Computed values

WPt2Ni2 (space group C2/m) | PBEsol | volume: 13.2 Å³/atom
intermetallic AgNi₃Al₄ (space group P4/mmm) | HSE06 | bulk modulus: 151 GPa
thoreaulite (O₆SnTa₂) | HSE06 | computed smallest direct gap: 3.147 eV
Cs₄Cu₂PSb (space group Amm2) | PBEsol | density: 4.845 g/cm³ | mean distance to the nearest neighbour: 2.916 Å | lattice constant a: 6.524 Å | lattice constant b: 11.30 Å | lattice constant c: 7.542 Å | mean distance from the Cs site to its 15 nearest neighbours: 3.961 Å